{"formula": "CaSi2SrZn2", "sg": "P-3m1, No. 164", "xc": "r²SCAN", "ρλ along the worst axis [×10⁻¹⁶ Ω m²]": 148}
{"formula": "Al4CuRh2", "sg": "P4/mmm, No. 123", "xc": "r²SCAN", "closest Rh–Al contact distance [Å]": 2.52, "closest Cu–Al contact distance [Å]": 2.58}
{"formula": "Cu2MnO24P6V3", "sg": "P1, No. 1", "xc": "r2SCAN+U", "V_zz(Mn) [×10²¹ V/m²]": -6.83, "Mn quadrupolar asymmetry parameter η_Q": 0.82, "Mn quadrupolar coupling constant C_Q (absolute value) [MHz]": 54.5, "highest-frequency Mn NQR line [MHz]": 14.8}
{"formula": "C26H38N6Ni", "sg": "C2/m, No. 12", "xc": "r2SCAN+rVV10 shifted to the HSE06 gap", "b-axis refractive index at 589 nm": 1.64, "n(589 nm) at 18° from c": 1.66, "real part of the refractive index at 589 nm with the electric field 27° off the a axis": 1.70}